First-principles data

carbon–sodium neutral-atom pair in isolation, putative electronic ground state | scalar-relativistic r2SCAN | HOMO energy at 0.07 Å -7.69 eV | HOMO energy at 0.1 Å -7.35 eV | HOMO energy at 0.125 Å -7.23 eV | HOMO energy at 0.15 Å -7.17 eV | HOMO energy at 0.2 Å -7.06 eV | HOMO energy at 0.25 Å -5.52 eV
scandium–palladium neutral-atom pair in isolation, putative electronic ground state | scalar-relativistic r2SCAN | HOMO energy at 0.25 Å -3.99 eV | HOMO energy at 0.3 Å -6.66 eV | HOMO energy at 0.35 Å -6.15 eV | HOMO energy at 0.4 Å -5.09 eV | HOMO energy at 0.45 Å -2.05 eV | HOMO energy at 0.5 Å -2.55 eV
an isolated pair of neutral Cr and Mo atoms, lowest electronic state found | scalar-relativistic r2SCAN | HOMO energy at 2 Å -4.64 eV
zinc–technetium neutral-atom pair in isolation, putative electronic ground state | scalar-relativistic r2SCAN | HOMO energy at 1.3 Å -4.60 eV | HOMO energy at 1.4 Å -4.20 eV | HOMO energy at 1.5 Å -4.41 eV | HOMO energy at 1.6 Å -4.23 eV | HOMO energy at 1.8 Å -3.92 eV | HOMO energy at 2 Å -3.64 eV
vanadium–lutetium neutral-atom pair in isolation, putative electronic ground state | scalar-relativistic r2SCAN | HOMO energy at 0.7 Å -4.89 eV | HOMO energy at 0.8 Å -4.70 eV | HOMO energy at 0.9 Å -4.43 eV | HOMO energy at 1 Å -4.22 eV | HOMO energy at 1.1 Å -3.34 eV | HOMO energy at 1.2 Å -3.04 eV
ruthenium–cadmium neutral-atom pair in isolation, putative electronic ground state | scalar-relativistic r2SCAN | HOMO energy at 0.35 Å -4.78 eV | HOMO energy at 0.4 Å -5.02 eV | HOMO energy at 0.45 Å -4.94 eV | HOMO energy at 0.5 Å -5.25 eV | HOMO energy at 0.6 Å -5.26 eV | HOMO energy at 0.7 Å -4.76 eV
krypton–tellurium neutral-atom pair in isolation, putative electronic ground state | scalar-relativistic r2SCAN | HOMO energy at 3.5 Å -5.41 eV | HOMO energy at 3.75 Å -5.45 eV
an isolated pair of neutral Cu atoms, lowest electronic state found | scalar-relativistic r2SCAN | HOMO energy at 2 Å -4.58 eV
chlorine–manganese neutral-atom pair in isolation, putative electronic ground state | scalar-relativistic r2SCAN | HOMO energy at 1.1 Å -4.09 eV | HOMO energy at 1.2 Å -4.88 eV | HOMO energy at 1.3 Å -4.76 eV | HOMO energy at 1.4 Å -4.58 eV | HOMO energy at 1.5 Å -4.42 eV | HOMO energy at 1.6 Å -4.32 eV
selenium–lanthanum neutral-atom pair in isolation, putative electronic ground state | scalar-relativistic r2SCAN | HOMO energy at 1.3 Å -2.95 eV | HOMO energy at 1.4 Å -2.49 eV | HOMO energy at 1.5 Å -2.78 eV | HOMO energy at 1.6 Å -2.82 eV | HOMO energy at 1.8 Å -3.08 eV | HOMO energy at 2 Å -3.27 eV
aluminum–technetium neutral-atom pair in isolation, putative electronic ground state | scalar-relativistic r2SCAN | HOMO energy at 1.1 Å -3.63 eV | HOMO energy at 1.2 Å -3.91 eV | HOMO energy at 1.3 Å -3.58 eV | HOMO energy at 1.4 Å -3.17 eV | HOMO energy at 1.5 Å -3.88 eV | HOMO energy at 1.6 Å -3.99 eV
sodium–iodine neutral-atom pair in isolation, putative electronic ground state | scalar-relativistic r2SCAN | HOMO energy at 0.5 Å -2.92 eV | HOMO energy at 0.6 Å -3.19 eV | HOMO energy at 0.7 Å -4.24 eV | HOMO energy at 0.8 Å -4.95 eV | HOMO energy at 0.9 Å -5.07 eV | HOMO energy at 1 Å -5.10 eV
phosphorus–germanium neutral-atom pair in isolation, putative electronic ground state | scalar-relativistic r2SCAN | HOMO energy at 0.5 Å -2.05 eV | HOMO energy at 0.6 Å -1.37 eV | HOMO energy at 0.7 Å -2.38 eV | HOMO energy at 0.8 Å -3.03 eV | HOMO energy at 0.9 Å -3.48 eV | HOMO energy at 1 Å -3.87 eV
an isolated pair of neutral Cd and Au atoms, lowest electronic state found | scalar-relativistic r2SCAN | HOMO energy at 0.9 Å -5.44 eV | HOMO energy at 1 Å -6.35 eV | HOMO energy at 1.1 Å -5.84 eV | HOMO energy at 1.2 Å -4.95 eV | HOMO energy at 1.3 Å -4.14 eV | HOMO energy at 1.4 Å -3.61 eV
nitrogen–aluminum neutral-atom pair in isolation, putative electronic ground state | scalar-relativistic r2SCAN | HOMO energy at 0.7 Å -5.70 eV | HOMO energy at 0.8 Å -5.80 eV | HOMO energy at 0.9 Å -5.96 eV | HOMO energy at 1 Å -6.24 eV | HOMO energy at 1.1 Å -6.71 eV | HOMO energy at 1.2 Å -6.89 eV
an isolated pair of neutral Se and Sn atoms, lowest electronic state found | scalar-relativistic r2SCAN | HOMO energy at 0.3 Å -2.68 eV | HOMO energy at 0.35 Å -3.51 eV | HOMO energy at 0.4 Å -2.12 eV | HOMO energy at 0.45 Å -2.24 eV | HOMO energy at 0.5 Å -3.60 eV | HOMO energy at 0.6 Å -2.91 eV
niobium–tellurium neutral-atom pair in isolation, putative electronic ground state | scalar-relativistic r2SCAN | HOMO energy at 0.8 Å -3.61 eV | HOMO energy at 0.9 Å -3.65 eV | HOMO energy at 1 Å -3.66 eV | HOMO energy at 1.1 Å -3.68 eV | HOMO energy at 1.2 Å -3.78 eV | HOMO energy at 1.3 Å -3.69 eV
nitrogen–sulfur neutral-atom pair in isolation, putative electronic ground state | scalar-relativistic r2SCAN | HOMO energy at 0.8 Å -3.81 eV | HOMO energy at 0.9 Å -3.59 eV | HOMO energy at 1 Å -3.66 eV | HOMO energy at 1.1 Å -3.86 eV | HOMO energy at 1.2 Å -4.16 eV | HOMO energy at 1.3 Å -4.52 eV
an isolated pair of neutral Ag and I atoms, lowest electronic state found | scalar-relativistic r2SCAN | HOMO energy at 1.4 Å -6.53 eV | HOMO energy at 1.5 Å -6.36 eV | HOMO energy at 1.6 Å -6.26 eV | HOMO energy at 1.8 Å -6.16 eV | HOMO energy at 2 Å -6.13 eV | HOMO energy at 2.2 Å -6.11 eV
hydrogen–potassium neutral-atom pair in isolation, putative electronic ground state | scalar-relativistic r2SCAN | HOMO energy at 0.05 Å -3.77 eV | HOMO energy at 0.07 Å -3.77 eV | HOMO energy at 0.1 Å -3.69 eV | HOMO energy at 0.125 Å -3.61 eV | HOMO energy at 0.15 Å -3.49 eV | HOMO energy at 0.2 Å -2.22 eV
molybdenum–cesium neutral-atom pair in isolation, putative electronic ground state | scalar-relativistic r2SCAN | HOMO energy at 0.35 Å -2.77 eV | HOMO energy at 0.4 Å -3.60 eV | HOMO energy at 0.45 Å -3.64 eV | HOMO energy at 0.5 Å -3.78 eV | HOMO energy at 0.6 Å -3.87 eV | HOMO energy at 0.7 Å -3.34 eV
carbon–vanadium neutral-atom pair in isolation, putative electronic ground state | scalar-relativistic r2SCAN | HOMO energy at 1.4 Å -3.78 eV
chlorine–chromium neutral-atom pair in isolation, putative electronic ground state | scalar-relativistic r2SCAN | HOMO energy at 0.2 Å -5.64 eV | HOMO energy at 0.25 Å -4.08 eV | HOMO energy at 0.3 Å -3.57 eV | HOMO energy at 0.35 Å -3.93 eV | HOMO energy at 0.4 Å -4.50 eV | HOMO energy at 0.45 Å -3.22 eV
neutral Li atom interacting with a second neutral Li atom in vacuum, putative electronic ground state | scalar-relativistic r2SCAN | HOMO energy at 0.25 Å -6.87 eV | HOMO energy at 0.3 Å -6.22 eV | HOMO energy at 0.35 Å -5.78 eV | HOMO energy at 0.4 Å -5.47 eV | HOMO energy at 0.45 Å -5.24 eV | HOMO energy at 0.5 Å -4.10 eV
an isolated pair of neutral Ta and W atoms, lowest electronic state found | scalar-relativistic r2SCAN | HOMO energy at 1.6 Å -4.11 eV | HOMO energy at 1.8 Å -4.26 eV | HOMO energy at 2 Å -3.82 eV
palladium–silver neutral-atom pair in isolation, putative electronic ground state | scalar-relativistic r2SCAN | HOMO energy at 0.8 Å -6.06 eV | HOMO energy at 0.9 Å -5.96 eV | HOMO energy at 1 Å -5.00 eV | HOMO energy at 1.1 Å -5.77 eV | HOMO energy at 1.2 Å -4.63 eV | HOMO energy at 1.3 Å -4.24 eV
an isolated pair of neutral Kr and I atoms, lowest electronic state found | scalar-relativistic r2SCAN | HOMO energy at 0.7 Å -3.67 eV | HOMO energy at 0.8 Å -2.97 eV | HOMO energy at 0.9 Å -2.61 eV | HOMO energy at 1 Å -2.27 eV | HOMO energy at 1.1 Å -1.91 eV | HOMO energy at 1.2 Å -1.55 eV
carbon–neon neutral-atom pair in isolation, putative electronic ground state | scalar-relativistic r2SCAN | HOMO energy at 1.3 Å -5.19 eV | HOMO energy at 1.4 Å -5.40 eV | HOMO energy at 1.5 Å -5.59 eV | HOMO energy at 1.6 Å -5.75 eV | HOMO energy at 1.8 Å -6.03 eV | HOMO energy at 2 Å -6.23 eV
scandium–lutetium neutral-atom pair in isolation, putative electronic ground state | scalar-relativistic r2SCAN | HOMO energy at 1.3 Å -3.11 eV | HOMO energy at 1.4 Å -2.69 eV | HOMO energy at 1.5 Å -2.43 eV | HOMO energy at 1.6 Å -2.30 eV | HOMO energy at 1.8 Å -2.98 eV | HOMO energy at 2 Å -2.76 eV
silver–indium neutral-atom pair in isolation, putative electronic ground state | scalar-relativistic r2SCAN | HOMO energy at 2.4 Å -4.37 eV
an isolated pair of neutral Mn and Fe atoms, lowest electronic state found | scalar-relativistic r2SCAN | HOMO energy at 1.1 Å -3.64 eV | HOMO energy at 1.2 Å -3.70 eV | HOMO energy at 1.3 Å -3.74 eV | HOMO energy at 1.4 Å -2.64 eV | HOMO energy at 1.5 Å -3.03 eV | HOMO energy at 1.6 Å -3.23 eV
an isolated pair of neutral Li and C atoms, lowest electronic state found | scalar-relativistic r2SCAN | HOMO energy at 0.6 Å -7.43 eV | HOMO energy at 0.7 Å -6.83 eV | HOMO energy at 0.8 Å -6.20 eV | HOMO energy at 0.9 Å -5.62 eV | HOMO energy at 1 Å -5.13 eV | HOMO energy at 1.1 Å -4.74 eV